crystal	symmetry	case	method	remark	result
Ni6Co4CuAl	Imm2	-	EAM (force field)	-	transverse acoustic velocity v_T in polycrystalline form 2.766 km s⁻¹; θ_D^el 409.6 K
Mo2S3Se	R3m	neutral missing molybdenum atom (v_Mo) (site 1 of 4), 36-atom cell, μ_i = μ_i(pure element)	optB86b-vdW	doubtful: it includes the strain energy of another functional's geometry	defect formation energy 6.2 eV